{"compound": "W2Se3Te", "space_group": "P2/m", "method": "rVV10", "remark": "doubtful", "average electron effective mass [m0]": 0.51}
{"compound": "intermetallic Nb₈Mo₆IrRu", "space_group": "Fmmm", "method": "PET-OMAD-S (machine-learned potential)", "bulk modulus B0 [GPa]": 214}
{"compound": "Ag2CdSiSe3Te", "space_group": "Cm", "system": "Hg substituting for Cd, 1 in 4", "method": "PET-MAD-S 1.6 (machine-learned potential)", "energy of substitution [eV]": 0.91}
{"compound": "intermetallic Ti₅Au₂Al (100) surface", "space_group": "I4/mmm", "system": "d_slab = 10.0 Å", "method": "PBEsol", "WF [eV]": 4.09}
{"compound": "lithium yttrium molybdenum oxide LiYMo₃O₈", "space_group": "P3m1", "system": "neutral O vacancy defect (next to 1 Li), 26-atom supercell", "method": "HISS", "theoretical largest spacing between adjacent energy levels near the Fermi level [eV]": 2.187, "theoretical HOMO-LUMO energy gap ΔEHL [eV]": 2.187}
{"compound": "beta-zinc molybdate (001) surface", "system": "d_slab = 7.3 Å", "method": "HSE06", "surface energy γ [J/m²]": 0.82}
{"compound": "MgPtIn", "space_group": "I4mm", "system": "(110) surface, 14.7 Å film", "method": "rev-vdW-DF2", "density of states within about 0.2 eV of the Fermi energy [states/eV per atom]": 0.367}
{"compound": "diiron silicide", "space_group": "P4/mmm", "method": "BEEF-vdW", "net magnetization [μB/atom]": 0.75}
{"compound": "SrCaB₄C₄", "space_group": "I422", "method": "PBEsol", "bulk modulus B0 [GPa]": 138}
{"compound": "intermetallic Ca₃Cu₂Al₇ (100) surface", "space_group": "C2/m", "system": "d_slab = 9.0 Å", "method": "PBEsol", "WF [eV]": 3.59}
{"compound": "PdSnSe3", "system": "Bi substituting for Se (next to 3 Pd) in a sheet, 1 in 12", "method": "PBEsol", "remark": "doubtful: the average over energy may be far from the value at the Fermi level itself, and can even change the other way", "density of states within about 0.4 eV of the Fermi energy [states/eV per atom]": 0.333}
{"compound": "GeBi₄STe₆", "space_group": "P3̄m1", "system": "Sb dopant on a Bi site (next to 6 Te), 1/12 substitution", "method": "r²SCAN", "remark": "doubtful: it includes the strain energy of another functional's geometry", "energy of substitution [eV]": 0.30}
{"compound": "cesium lithium chloride CsLiCl₂", "space_group": "P4/nmm", "system": "Se dopant on a Cl site (6-fold site), 1/16 substitution", "method": "HSE06", "theoretical largest spacing between adjacent energy levels near the Fermi level [eV]": 3.978, "theoretical HOMO-LUMO energy gap ΔEHL [eV]": 0.688, "M_tot per cell [μ_B]": 1, "highest spin moment of any atom [μ_B]": 0.527}
{"compound": "gold tin arsenide AuSnAs", "space_group": "C2", "method": "PBEsol", "ΔEf [eV per atom]": -0.08}
{"compound": "BaCa4Zn", "space_group": "P4/mmm", "system": "(110) surface, 8.1 Å film", "method": "PBEsol", "surface energy γ [J/m²]": 0.49}
{"compound": "As₂Te₅", "space_group": "C2/m", "system": "neutral Te vacancy defect (2-fold site), 35-atom supercell", "method": "MS-B86bl", "density of states within about 0.4 eV of the Fermi energy [states/eV per atom]": 0.255}
{"compound": "cadmium tin selenide CdSn₅Se₆", "space_group": "C2/m", "system": "(010)-oriented surface, d_slab = 6.3 Å", "method": "HSE06", "theoretical bandgap [eV]": 0.00}
{"compound": "cobalt nickel germanide CoNi₆Ge", "space_group": "P6̄m2", "system": "middle dopant–dopant configuration", "method": "PBEsol", "density of states within about 0.4 eV of the Fermi energy [states/eV per atom]": 1.183, "spin polarisation near the Fermi level [%]": -46.94, "M_tot per cell [μ_B]": 7.865, "highest spin moment of any atom [μ_B]": 1.817, "pair interaction energy E_int (negative values indicate attraction) [eV]": 0.017}
{"compound": "yttrium germanide Y₂Ge₃", "space_group": "C2/m", "method": "PET-OMAD-S (machine-learned potential)", "volume per atom [Å^3/atom]": 21.1}
{"compound": "CdMg2ZnTe4", "space_group": "Pmm2", "method": "RS-DDH", "theoretical bandgap [eV]": 2.39}
{"compound": "sodium nickel oxide (100) surface", "space_group": "Pmmn", "system": "d_slab = 4.2 Å", "method": "PBEsol", "net magnetization [μB/atom]": 0.20}
{"compound": "intermetallic MgCdTa₂Cu₈", "space_group": "P4̄m2", "method": "PET-OMAD-S (machine-learned potential)", "volume per atom [Å^3/atom]": 13.4}
{"compound": "Sc3TeSe", "space_group": "P21/m", "system": "(010) surface, 3.9 Å film", "method": "LDA", "WF [eV]": 3.16}
{"compound": "tantalum vanadium oxide TaVO₅", "space_group": "Pnma", "system": "Re dopant on a Ta site, 1/4 substitution", "method": "HSE06", "remark": "doubtful: the moment doesn't fit the electron count, so bands are partly filled on this k-mesh", "theoretical largest spacing between adjacent energy levels near the Fermi level [eV]": 1.721, "theoretical HOMO-LUMO energy gap ΔEHL [eV]": 0.000, "M_tot per cell [μ_B]": 1.333, "highest spin moment of any atom [μ_B]": 0.963}